{"formula": "InMg3O", "sg": "Pm-3m", "xc": "DFT (r2SCAN)", "calculated band gap [eV]": 0.0}
{"formula": "Li2TeCl6", "sg": "P-31m", "case": "sheet, 2 layers", "xc": "PBEsol+D3(BJ)", "electron affinity [eV]": 4.2}
{"formula": "(100) In5Ag2Sr surface", "sg": "Immm", "case": "11.0 Å film", "xc": "BEEF-vdW", "work function [eV]": 4.1}
{"formula": "AgY2Ge2", "sg": "P4/mbm", "case": "neutral Ge antisite on the Ag site, 30-atom cell", "xc": "DFT-PBEsol", "density of states within about 0.4 eV of the Fermi level [states/eV per atom]": 0.408}
{"formula": "Au3Ag2In2", "sg": "C2/m", "case": "(100) surface, 9.2 Å film", "xc": "DFT-PBEsol", "density of states within about 0.2 eV of the Fermi level [states/eV per atom]": 0.320}
{"formula": "(100) Rh2NdGe2 surface", "sg": "I4/mmm", "case": "8.2 Å film", "xc": "DFT-PBEsol", "mean distance to the nearest neighbour [Å]": 2.554, "distance between the film's outermost nuclei [Å]": 6.445, "shortest distance between two atoms [Å]": 2.400}
{"formula": "GaSc2Y3Se6", "sg": "Cm", "xc": "MS0", "density of states within about 0.4 eV of the Fermi level [states/eV per atom]": 0.460}
{"formula": "Ni5V", "case": "thin (110)-oriented layer, about 9 Å thick ({311} on the underlying cubic axes), with Co for the outermost Ni", "xc": "DFT-PBEsol", "remark": "doubtful", "density of states within about 0.2 eV of the Fermi level [states/eV per atom]": 1.205, "spin polarisation near the Fermi level [%]": -42.59, "largest spin moment on one atom [μB]": 1.657}